{"formula": "tetragonal sodium tetrathioantimonate", "xc": "r2SCAN+rVV10", "crystallographic density Dx [g/cm3]": 2.92, "formation energy with respect to competing phases [meV/atom]": -20, "cohesive energy of the solid [eV/atom]": 3.26}
{"formula": "cubic CoAl₂", "sg": "Fm3̄m, #225", "xc": "r2SCAN", "crystallographic density Dx [g/cm3]": 4.24, "formation energy with respect to competing phases [meV/atom]": 251, "cohesive energy of the solid [eV/atom]": 4.16, "electronic DOS g(EF) [per eV per atom]": 0.63}
{"formula": "Rb9Cu9W2S13", "sg": "P21", "xc": "r2SCAN", "crystallographic density Dx [g/cm3]": 3.50, "formation energy with respect to competing phases [meV/atom]": 41, "cohesive energy of the solid [eV/atom]": 3.77}
{"formula": "PaB2C", "sg": "Pmma", "xc": "r2SCAN", "crystallographic density Dx [g/cm3]": 9.74, "formation energy with respect to competing phases [meV/atom]": 29, "cohesive energy of the solid [eV/atom]": 7.19, "electronic DOS g(EF) [per eV per atom]": 0.46}
{"formula": "tetragonal Nb₂VO₃", "sg": "P4/mmm, #123", "xc": "PBEsol", "crystallographic density Dx [g/cm3]": 6.85, "formation energy with respect to competing phases [meV/atom]": 38, "electronic DOS g(EF) [per eV per atom]": 0.50}
{"formula": "Ga(OH)F2", "sg": "Pnma", "xc": "r2SCAN", "crystallographic density Dx [g/cm3]": 4.27, "formation energy with respect to competing phases [meV/atom]": 12, "cohesive energy of the solid [eV/atom]": 4.18}
{"formula": "trigonal Sc₃Ti₆N₈", "sg": "P3̄1m, #162", "xc": "r2SCAN", "crystallographic density Dx [g/cm3]": 4.90, "formation energy with respect to competing phases [meV/atom]": 9, "cohesive energy of the solid [eV/atom]": 6.58, "electronic DOS g(EF) [per eV per atom]": 0.28}
{"formula": "tetragonal YBiO", "sg": "P4/nmm, #129", "xc": "r2SCAN", "crystallographic density Dx [g/cm3]": 8.03, "formation energy with respect to competing phases [meV/atom]": 115, "cohesive energy of the solid [eV/atom]": 5.42, "electronic DOS g(EF) [per eV per atom]": 0.13}
{"formula": "orthorhombic LiSr₇Cu₁₆O₂₄", "sg": "Pmm2, #25", "xc": "r2SCAN+U", "crystallographic density Dx [g/cm3]": 5.33, "formation energy with respect to competing phases [meV/atom]": 43, "electronic DOS g(EF) [per eV per atom]": 0.14}
{"formula": "monoclinic Zr₂₄Au₁₀C₁₂PS", "sg": "P2₁/m, #11", "xc": "r2SCAN", "crystallographic density Dx [g/cm3]": 9.00, "formation energy with respect to competing phases [meV/atom]": 80, "cohesive energy of the solid [eV/atom]": 6.45, "electronic DOS g(EF) [per eV per atom]": 0.58}
{"formula": "tetragonal NiAlIO₆", "sg": "P4₂nm, #102", "xc": "r2SCAN", "crystallographic density Dx [g/cm3]": 5.69, "formation energy with respect to competing phases [meV/atom]": -33, "cohesive energy of the solid [eV/atom]": 4.31}
{"formula": "CsTa2O5F", "sg": "P41212", "xc": "r2SCAN", "crystallographic density Dx [g/cm3]": 6.78, "formation energy with respect to competing phases [meV/atom]": -46, "cohesive energy of the solid [eV/atom]": 6.67}